Computed values

C2As2F12N2Te4 (P21/c) | r2SCAN+D3(BJ) (remark: doubtful) | average electron effective mass: 2.73 m₀
TaVO5 (Pmc21), +4.5% biaxial strain in the (001) plane | DFT-LDA | average electron effective mass: 1.36 m₀
CsIBr6 (R-3) | r2SCAN meta-GGA (remark: doubtful) | average electron effective mass: 0.93 m₀
Al2Ga2S5Se (C2), +1.5% biaxial strain in the (001) plane, other dimensions held | r2SCAN meta-GGA (remark: doubtful) | average electron effective mass: 0.46 m₀
AuTlI4 (C2/m) | SCAN | average electron effective mass: 0.39 m₀
Cs4Au2BiP (Amm2) | TM | average electron effective mass: 0.44 m₀
beta-quartz SiO2 | DFT-LDA | average electron effective mass: 0.53 m₀; vs observed: SiO2 (amorphous): electron mass = 0.5 m_e (film, tunnelling effective mass, thermally grown thin oxide, Fowler-Nordheim tunnelling)
Cs2Ge2Se5 (P21/c) | PBEsol+D3 | average electron effective mass: 0.43 m₀
C4H3Cl2NS (P21/c), at 3 GPa | MS2 | average electron effective mass: 1.43 m₀
LiZnSeH (R-3m) | PBEsol+D3(BJ) (remark: doubtful: it relaxed to a cell whose proportions differ from the given one's by over 8%) | average electron effective mass: 0.37 m₀
LiNbFeSn (F-43m) | MGGAC | average electron effective mass: 0.44 m₀
K5AgO2Se (P4/mmm), +2% uniaxial strain along [001], other dimensions held | PBEsol+D3 | average electron effective mass: 0.45 m₀